| compound | system | method | mean distance to the nearest neighbour [Å] | shortest distance from Se to its first shell of neighbours [Å] | longest distance from Se to its first shell of neighbours [Å] |
|---|---|---|---|---|---|
| 2H-tungsten diselenide | strained +4.5% in shear between [11$\bar{2}$0] and [0001] | r²SCAN+D3(BJ) | 2.526 | 2.526 | 2.530 |